First-principles data

La3Ni2IrAl3 (P-62m), (11-20) surface, no spin / DFT-r2SCAN / surface formation energy: 1.1 J/m2
BaAg2Al2(114) (I4/mmm, tetragonal) / DFT-PBE / surface formation energy: 0.7 J/m2
Ac2O2Te(001) (I4/mmm, tetragonal) / r²SCAN+rVV10 (remark: may be polar) / surface formation energy: 1.7 J/m2
Li2AuGe(110) (F-43m, cubic) / DFT-PBE / surface formation energy: 0.7 J/m2
MgH2F4(331) (Fdd2, orthorhombic) / r²SCAN+rVV10 / surface formation energy: 0.4 J/m2
defect chalcopyrite HgAl2Se4 (I-4), (100) surface / r²SCAN+rVV10 / surface formation energy: 0.6 J/m2
Ti2Ir(112) (I4/mmm, tetragonal) / DFT-PBE / surface formation energy: 2.4 J/m2
Li2Al3AsO8(01-12) (R-3m, rhombohedral) / DFT-r2SCAN / surface formation energy: 1.4 J/m2
LiMgPtSb (F-43m), (311) surface / r²SCAN+rVV10 (remark: perhaps lowered by a distortion) / surface formation energy: 0.7 J/m2
PbSnTe2(10-14) (R-3m, rhombohedral) / r²SCAN+rVV10 / surface formation energy: 0.3 J/m2
ScCu2TlP2(0001) (P-3m1, trigonal) / DFT-r2SCAN / surface formation energy: 0.2 J/m2
SrZnO2(101) (Pnma, orthorhombic) / r²SCAN+rVV10 / surface formation energy: 1.1 J/m2